DFT results

Formula  Symmetry  System  Functional  Remark  Net spin moment of the cell [μB]  Largest spin moment on one atom [μB]
trigonal potassium hexahydridosilicate  P-3m1  neutral missing K atom (v_K), 54 atoms per supercell  PBEsol  doubtful  0.299  0.009